{"compound": "1T-SnSe2", "space_group": "No. 164", "system": "uniaxially strained by +1% along [1-100]", "method": "MACE-MPA-0+D3(BJ) (machine-learned potential)", "strain energy [meV/atom]": 0.616, "uniaxial normal stress (compression negative) [GPa]": 0.767}
{"compound": "InGa2BAs4", "space_group": "No. 6", "system": "ε_biax = +2.4% in the (001) plane", "method": "DFT (r2SCAN)", "strain energy [meV/atom]": 12.50, "mean in-plane stress σ∥ (positive = tensile) [GPa]": 3.688}
{"compound": "Ga2PAs", "space_group": "Cm", "system": "+1.5% biaxial strain in the (001) plane", "method": "DFT-PBE", "strain energy [meV/atom]": 3.899, "mean in-plane stress σ∥ (positive = tensile) [GPa]": 1.958}
{"compound": "ordered Sn0.25Ge0.625Si0.125", "space_group": "No. 156", "system": "+3.38% [11-20]/[1-100] shear strain", "method": "SevenNet-l3i5 (machine-learned potential)", "strain energy [meV/atom]": 2.048, "shearing stress (τ) [GPa]": 0.748}